α-Al2O3 (R-3c), C on O's site next to Cl on O's site, in its lowest form at each charge by r2SCAN meta-GGA (remark: the supercell may bias an open shell's anisotropy; not checked against measurements) => strain derivative of the formation energy in charge state 0 under tensile biaxial strain in the (001) plane -447 meV/%, strain derivative of the defect formation energy for uniaxial stress along [100] (tensile strain positive), charge state 0, minimum over defect orientations -169 meV/%, highest slope of formation energy vs. tensile strain among defect orientations, uniaxial stress along [100], charge 0 -144 meV/%
reaction Ir(CH2CHCHCH2)(Cp)* → Ir(CH2CHCCH2)(Cp)* + H* on Ir(111) precovered with 1.9 (Cp) per nm², surface cell area 1.61 nm² by harmonic transition-state theory on rev-vdW-DF2 (remark: this method missed its lab check on clean surfaces' barriers; the layer has a lower arrangement that the search missed; may be too fast, as any rise to the separated fragments isn't counted) => log10 of the forward rate constant in s⁻¹ at 200 °C 10.8, log10 of the forward rate constant in s⁻¹ at 300 °C 11.1, log10 of the forward rate constant in s⁻¹ at 400 °C 11.4
single Cl atom inserted into amorphous W4N, in one cell, at the highest saddle of the easiest endless path, with nearby atoms W 2.33, W 2.39, W 2.47, W 2.52, N 2.60, W 2.71, W 2.97 Å away, without zero-point energy by r2SCAN meta-GGA (remark: not checked against measurements; an unconverged hop may be higher; for H in metallic glasses such barriers are mostly above the measured ones; a learned potential made the glass) => energy barrier to permeation per permeating atom measured from gas-phase Cl2 4.24 eV
α-quartz SiO2 (P3221), Ga on Si's site next to Zr on Si's site, net spin 2 μB at charge +1 and 1 μB at charge 0, in a metastable form at charge +1 by r2SCAN meta-GGA (remark: the same atoms are lower as another defect; one charge would lose its carrier to a band; depends on the cell's size; from an extrapolated curve; such barriers missed their lab check, and real ones can be far lower) => non-radiative hole-capture barrier by Marcus theory, starting from charge state 0 0.23 eV
N vacancy near the amorphous Al2O3/amorphous Si3N4 interface, a-Si3N4 side, 4.1 Å from interface 2, site with 2 Si nearest neighbors by HSE06 hybrid DFT (remark: one site in one model; the glass itself may hold the carrier; its rebonding leaves an atom further out short of a bond; not converged with the cell's size; this method missed its lab check) => thermodynamic transition level ε(+3/+1) relative to the valence band maximum of amorphous Si3N4 0.31 eV, (+3/+1) charge transition level below the CBM of amorphous Si3N4 4.13 eV, thermodynamic transition level ε(+3/+1) relative to the valence band maximum of amorphous Al2O3 2.44 eV, (+3/+1) charge transition level below the CBM of amorphous Al2O3 3.00 eV
reaction Ru(C6H6)(tmm)* + O* → Ru(cyclo[CCHCHCHCHCH])(tmm)* + OH* on Ru(0001), tmm: trimethylenemethane by harmonic transition-state theory on r2SCAN+rVV10//rev-vdW-DF2 (remark: the same calculation in rev-vdW-DF2 missed its lab check on barriers; an adsorbate's ring lies on the surface, and has nearly left its metal) => base-10 logarithm of the per-site reverse rate constant in s⁻¹ at 300 °C and unit coverages -25.3
intermediate in the aqueous cleavage of the Si-O bond of Si(C(CH3)3)(CH3)2-OSiH3 (a cluster model of a silylated oxide or low-k film) by OH⁻, 3 further explicit waters, etchant at 1 mol/L, associative path; at this point: adduct by B3LYP-D4/C-PCM => distance between the central Si and the leaving O 1.842 Å
RuO2 (P4_2/mnm), migration of the F interstitial, highest-energy transition state of 3D migration, F with 3 Ru and 4 O neighbors, host O off-site by r2SCAN meta-GGA (remark: run without spin, though r2SCAN would give the crystal moments; rough, from a coarse k-mesh) => relaxation volume ΔV_rel 3.7 Å³
NiSi (Pnma), randomly placed In atoms on Si sites, 12.0 per 100 lattice sites, or 24% of the Si sites by DFT (PBEsol) (remark: a cell changed shape, which a film might not allow) => g(EF), electronic density of states per atom at the Fermi level 0.25 states/(eV atom)
Si(CH3)F2–OSiH3 + HF2⁻(aq) (Si–O cleavage, low-k SiCOH cluster model), explicit solvation by 3 further H2O, 1 mol dm⁻³ etchant, associative mechanism as an alternative to the lowest route found by LC-ωPBE-D3(BJ)/SMD//B3LYP-D4 (remark: this method missed its lab check; the vibrations don't confirm a saddle) => maximum Gibbs energy rise from the reactants or any minimum to a later transition state at 25 °C 61.5 kJ mol⁻¹
amorphous In-Zn-O with In:Zn = 2:1, O atom (bonded to 4 In at 2.19 to 2.27 Å), no defects, quench #8 by LAK on r2SCAN geometries (remark: such values missed their lab check; a learned potential made the glass) => C_Q (e²qQ/h) of ¹⁷O 2.53 MHz
gas-phase reaction Hf(CH3O)(MeCp)2(CH3) + HOSiH2OSiH2OH → Hf(OSiH2OSiH2OH)(MeCp)2(CH3) + CH3OH, second reactant: a molecular model of a pair of neighbouring silanols; surface modeled: silica by ωB97X-D3(BJ) => distance between the newly bonded H and O atoms in the first product 0.97 Å, Mayer bond order between the newly bonded H and O atoms in the first product 0.89
single B atom adsorbed on Pd(111) by DFT (PBEsol) => adatom–Pd bond length (shortest) at the lowest-barrier diffusion transition state 1.87 Å, vertical distance above the clean surface's outermost atom at the saddle of the minimum-barrier hop 0.85 Å, q_Bader at the saddle point of the easiest hop 0.62 e, absolute Hirshfeld spin moment of the adatom at the saddle point of the easiest hop 0.00 μ_B
layered hexagonal (held flat) ZnO with Be on 8.33% of the cation sites, clamped to the wurtzite phase's (0001) plane at -1% biaxial strain, one quasi-random Zn44Be4O48 cell by r2SCAN+rVV10 => mean Zn charge state from Bader partitioning, positive for electron loss 1.30 e, mean Be charge state from Bader partitioning, positive for electron loss 1.75 e, mean O charge state from Bader partitioning, positive for electron loss -1.33 e
the gas-phase protolysis RuCp2 + CH3CH2OH → Ru(CH3CH2O)Cp + CpH by ωB97X-D3(BJ) => r(Ru–C) of the reacting bond in the first reactant 2.17 Å, BO_Mayer(Ru–C) of the reacting bond in reactant 1 2.44, Ru partial charge in the first reactant (Hirshfeld scheme) 0.30 e, H–O bond length (reacting bond, second reactant) 0.96 Å, Mayer bond order of the reacting H-O bond in the second reactant 0.98
the aqueous oxidation of the Si-H bond of SiH(SiH3)2-H (a cluster model of silicon) by HO2⁻, no further explicit waters, etchant at 1 mol/L, multistep oxidation by ωB97M-V/SMD//B3LYP-D4 (remark: this method missed its lab check; probably too high, as this functional overestimates saddles with a long O-O bond; with so few waters the separated reactants lie too high, so the etchant seems too reactive) => ΔE(TS2) relative to separated reactants, H-O formation with Si-H and O-O cleavage 21.0 kJ mol⁻¹
amorphous Ga-Zn-O with Ga:Zn = 1:5, Zn atom (bonded to 4 O; 3.76 Å from the defect) at an O vacancy holding one H (charge +1; as H on metal; the missing O was bonded to 4 Zn; nearest metals Zn at 1.8 Å, Zn at 1.9 Å, Zn at 2.6 Å, Zn at 2.7 Å and Zn at 3.1 Å) by HSE06 on r2SCAN geometries (remark: such values missed their lab check; a learned potential made the glass) => ⁶⁷Zn C_Q -19.0 MHz
CdTe, complex formed by a Cl-for-Te substitution and a P-for-Te substitution, charge 0, Cs symmetry, atom: the defect's P, with 4 Cd as neighbours by r2SCAN meta-GGA => highest local vibrational mode (LVM) frequency with only this atom allowed to move 307 cm^-1, single-atom vibrational frequency along the axis of intermediate stiffness with all other atoms frozen 291 cm^-1, lowest principal Einstein frequency of the atom with the rest of the lattice held fixed 265 cm^-1
monoclinic Ga2O3, complex formed by a Be-for-Ga substitution and an O vacancy, charge +1, at a 4-fold site of Ga and a 3-fold site of O, Cs symmetry, local vibrational mode: the 2nd highest of 2 by r2SCAN meta-GGA (remark: its lab check passed, but had no case like this) => wave number within the harmonic approximation 903 cm^-1
MoF6 adsorbed on aminated monoclinic HfO2(001), with 3.8 bridging NH2 and 3.8 bridging OH per nm², coverage 0.95 per nm², intact by r2SCAN+rVV10 (remark: the surface is metastable, as it has a lower form; at best metastable, as a reacted form is lower in r2SCAN+rVV10) => substrate deformation energy E_def,sub 2.30 eV, adsorbate contribution to the deformation energy 3.37 eV, interaction energy of the deformed adsorbate and surface -7.12 eV, E_ads,nl (nonlocal dispersion part of the adsorption energy) -0.51 eV
4H-SiC, complex formed by a Be-for-Si substitution and interstitial O, 4H polytype, charge -1, Cs symmetry, local vibrational mode: the 3rd highest of 4, in a phonon gap by PBEsol at r2SCAN's lattice (remark: its lab check passed, but had no case like this) => wave number within the harmonic approximation 702 cm^-1
amorphous In-Ga-O with In:Ga = 2:1, O atom (neighbours Ga at 1.88 Å (which has 5 O), In at 2.11 Å (6 O), In at 2.11 Å (6 O); 3.14 Å from the defect) at interstitial H (charge -1; as H on metal; nearest metals In at 1.8 Å, Ga at 2.5 Å, Ga at 2.8 Å, Ga at 2.9 Å and Ga at 3.0 Å) by HSE06 on r2SCAN geometries (remark: such values missed their lab check; a learned potential made the glass; usually not the lowest form at this charge; includes a lasting rearrangement of the glass) => C_Q (e²qQ/h) of ¹⁷O 5.72 MHz, electric field gradient asymmetry parameter 0.18
GaN, Nb-for-Ga substitution, net charge: +1, unpaired electrons: 1 by r2SCAN meta-GGA => Nb displacement from the ideal lattice site 0.11 Å
monoclinic ZrO2, vanadium-for-Zr substitution, N↑ − N↓ equivalent to 1 μB at q = 0 and 2 μB at q = -1 by r2SCAN meta-GGA (remark: such barriers missed their lab check, and real ones can be far lower) => classical electron trapping barrier from configuration-coordinate potential energy curves, defect charge 0 before capture 0.25 eV, Marcus-theory energy barrier to electron capture, initial charge 0 0.28 eV